Calculated properties

1. Cmc21 Si2N2O(010) on Pbcn AlTaO4(010): r²SCAN+rVV10 separation work 2.90 J/m2, closest atomic contact across the interface 1.72 angstrom, interfacial dipole 1.67 eV
2. P42/mnm MgF2(100) on P212121 Ag2GeO3(011): r²SCAN+rVV10 separation work 0.79 J/m2, closest atomic contact across the interface 2.06 angstrom, interfacial dipole 1.36 eV
3. Fm-3m Cs2PbCl6(111) on P-3m1 CaMg2N2(0001): r²SCAN+rVV10 separation work 1.29 J/m2, closest atomic contact across the interface 2.63 angstrom, interfacial dipole 1.94 eV
4. Cu(111) on Pd2Si(10−11) (Fe2P structure): r²SCAN+rVV10 ideal work of separation (W_sep) 2.77 J/m2, Wad (capped at 2γ_metal) 2.77 J/m2, Young contact angle θY 60 degrees, interfacial distance 1.74 angstrom